regular Hf-O bond near the interface of HfO2 on Si(001), 1.7 Å into the amorphous HfO2 from interface 1, the upper (001) face of Si against HfO2, total charge 0, reaction: among the atoms of Hf-O + H2, a step that breaks Si-O and H-H and forms Si-H, O-Hf and O-H / r2SCAN+rVV10 + transition-state theory with a kT/h prefactor (remark: one path at one site in one model; a more direct path may be much lower; an end point may not be fully relaxed; more than one step, with one saddle converged; not checked against measurements) / log10 of the zero-point-corrected reverse rate per second (at 125 °C) 1.1 / log10 of the zero-point-corrected reverse rate per second (at 400 °C) 6.1
a regular Si-O bond near the interface of HfO2/SiO2 on Si0.75Ge0.25(001) strained to Si, 0.5 Å into the amorphous SiO2 from interface 1, the upper (001) face of Si0.75Ge0.25 against SiO2, total charge 0, reaction: Si-O + H2O → Si-OH + H-O / HISS + transition-state theory with a kT/h prefactor (remark: one path at one site in one model; may include a change elsewhere in the stack; the end differs between HSE06 and r2SCAN; not checked against measurements) / log10 of the zero-point-corrected reverse rate per second (at 125 °C) -0.7 / log10 of the zero-point-corrected reverse rate per second (at 400 °C) 5.1
oxygen vacancy near the a-Al₂O₃/a-InGaZn₄O₇ interface, 6.7 Å into the amorphous InGaZn4O7 from interface 2, total charge 0, reaction: the O vacancy + H2 → 2 H on its cations / HSE06 + transition-state theory with a kT/h prefactor (remark: one path at one site in one model; the products have a lower arrangement; not checked against measurements) / log10 of the zero-point-corrected reverse rate per second (at 125 °C) 1.7 / log10 of the zero-point-corrected reverse rate per second (at 400 °C) 6.5
regular O site near the interface between amorphous In₂O₃ and amorphous HfO₂ on top of it, 6.5 Å into the amorphous In2O3 from interface 2, total charge +1, reaction: O-H → H on another O, sought towards the channel's middle / HSE06 + transition-state theory with a kT/h prefactor (remark: one path at one site in one model; may include a change elsewhere in the stack; not checked against measurements) / log10 of the zero-point-corrected reverse rate per second (at 125 °C) -0.4 / log10 of the zero-point-corrected reverse rate per second (at 400 °C) 5.3
Si dangling bond (backed by two Si and one O) near the interface of SiO2 on Si(001) (model 3), 0.7 Å into the Si from interface 2, total charge +1, reaction: Si-H → bare Si + H in a nearby bond / HISS + transition-state theory with a kT/h prefactor (remark: one path at one site in one model; the same calculation in HSE06 missed its lab check) / log10 of the zero-point-corrected reverse rate per second (at 125 °C) 2.6 / log10 of the zero-point-corrected reverse rate per second (at 400 °C) 7.0
C dangling bond (three Si back bonds) near the interface of SiO₂ with the polar faces of 4H-SiC, 0.8 Å into the 4H-SiC from interface 2, the C face, (000-1), of 4H-SiC against SiO2, total charge +1, reaction: C-H → bare C + H in a nearby bond / HISS + transition-state theory with a kT/h prefactor (remark: one path at one site in one model; the same calculation in HSE06 missed its lab check) / log10 of the zero-point-corrected reverse rate per second (at 125 °C) 1.5 / log10 of the zero-point-corrected reverse rate per second (at 400 °C) 6.4
missing N atom near the interface of an Al₂O₃ film on GaN(0001), 4.1 Å into the GaN from interface 1, the Ga face, (0001), of GaN against Al2O3, total charge +1, reaction: the N vacancy + H2 → 2 H on its cations / r2SCAN + transition-state theory with a kT/h prefactor (remark: one path at one site in one model; the H2 is bound to the site; not checked against measurements) / log10 of the zero-point-corrected reverse rate per second (at 125 °C) -11.3 / log10 of the zero-point-corrected reverse rate per second (at 400 °C) -1.2
O dangling bond (backed by one Si) near the interface of SiO2 on Si0.75Ge0.25(001) strained to Si, 5.3 Å into the amorphous SiO2 from interface 1, total charge 0, reaction: O-H + H′2 → O-H′ + HH′ / HSE06 + transition-state theory with a kT/h prefactor (remark: one path at one site in one model; the products have a lower arrangement; this method missed its lab check) / log10 of the zero-point-corrected reverse rate per second (at 125 °C) -23.2 / log10 of the zero-point-corrected reverse rate per second (at 400 °C) -8.2